Au<sub>6</sub>AgPd<sub>5</sub> in Cmmm, #65 was studied in r2SCAN, where its nearest-neighbour bond length d(Pd–Au) equals 2.82 angstrom and its nearest-neighbour bond length d(Ag–Au) equals 2.86 angstrom.
Within r2SCAN, Pt<sub>5</sub>Ti<sub>3</sub> in Ibam, #72 is found to have a nearest-neighbour bond length d(Ti–Pt) of 2.61 angstrom.
Within r2SCAN, Nb$_6$GaSn in Pm-3, #200 is found to have a d<sub>NN</sub>(Nb–Nb) of 2.55 angstrom, a nearest-neighbour bond length d(Nb–Ga) of 2.91 angstrom and a nearest-neighbour bond length d(Nb–Sn) of 2.94 angstrom.
Mg2TaPd8 in C2/m was studied in r2SCAN, where its nearest-neighbour bond length d(Mg–Pd) equals 2.67 angstrom, its nearest-neighbour bond length d(Ta–Pd) equals 2.71 angstrom and its d<sub>NN</sub>(Pd–Pd) equals 2.73 angstrom.